{"compound": "cubic TiCrFeAl", "space_group": "F-43m", "method": "r2SCAN", "effective density of states in the valence band at room temperature [cm⁻³]": 2.2e+19, "energy separation to the next valence band of the same spin [eV]": 0.00, "absolute energy difference between the majority- and minority-spin VBMs [eV]": 0.50}
{"compound": "cubic Cs2NaNpF6", "space_group": "Fm-3m", "method": "r2SCAN+U", "μ_0M [T]": 0.24}
{"compound": "TlCrSeO6", "space_group": "P312", "method": "HSE06", "calculated VBM–CBM gap [eV]": 1.04}
{"compound": "rhombohedral Cs2LiScBr6", "space_group": "R-3m", "method": "r2SCAN+rVV10", "density of states effective mass for electrons [m0]": 4.7, "effective density of states at the conduction band edge at room temperature [cm⁻³]": 2.6e+20, "energy separation to the next conduction band [eV]": 0.00, "m_h [m0]": 2.4, "hole density-of-states effective mass [m0]": 2.1, "effective density of states in the valence band at room temperature [cm⁻³]": 7.5e+19}
{"compound": "tetragonal BaDy2PdO5", "space_group": "P4/mbm", "method": "r2SCAN", "remark": "4f levels left out", "first-order pressure coefficient of the electronic gap [meV/GPa]": 20.1, "calculated hydrostatic deformation potential of the gap (dE_g/dlnV) [eV]": -3.01, "calculated volume deformation potential of the minimum direct band gap [eV]": -3.19, "bulk modulus B [GPa]": 150}
{"compound": "tetragonal Cu2In3Ga", "space_group": "P-4m2", "method": "r2SCAN", "ΔH_f [eV atom⁻¹]": -0.06}
{"compound": "rhombohedral CsTlIBr", "space_group": "R3m", "method": "r2SCAN+rVV10 shifted to the HSE06 gap", "direct absorption edge (α = 1 μm⁻¹) [eV]": 4.11, "calculated offset of the absorption onset above the band gap [eV]": 0.25, "direct absorption edge (α = 10 μm⁻¹) [eV]": 4.66, "optical absorption coefficient for vertical transitions at a wavelength of 589 nm [per μm]": 0.00, "ideal solar cell efficiency η (thickness L = 0.5 μm, direct absorption) [%]": 0.1}
{"compound": "triclinic SrTi11O20", "space_group": "P-1", "method": "r2SCAN+U", "second-order elastic constant C11 [GPa]": 206, "second-order elastic constant C12 [GPa]": 88.5, "second-order elastic constant C13 [GPa]": 122, "second-order elastic constant C22 [GPa]": 285, "second-order elastic constant C23 [GPa]": 106, "second-order elastic constant C33 [GPa]": 255}
{"compound": "ikunolite (Bi4S3)", "method": "HSE06", "calculated VBM–CBM gap [eV]": 0.00}
{"compound": "hexagonal Ta2Fe3Sn", "space_group": "P63/mmc", "method": "r2SCAN", "real permittivity ε′ at 633 nm": 1.9, "Im(ε) at 633 nm": 20}
{"compound": "hexagonal Th7Co3", "space_group": "P63mc", "method": "r2SCAN", "plasma energy [eV]": 2.00, "root-mean-square Fermi velocity [×10⁵ m/s]": 1.85, "interconnect figure of merit ρλ [×10⁻¹⁶ Ω m²]": 24.7, "plasma frequency along the direction where it is lowest [eV]": 1.84, "maximum plasma energy ħω_p [eV]": 2.08, "ρλ product along the best axis [×10⁻¹⁶ Ω m²]": 23.6}
{"compound": "monoclinic TlCuCrCl6", "space_group": "C2", "method": "r2SCAN+U+rVV10", "energy separation to the next valence band of the same spin [eV]": 0.24}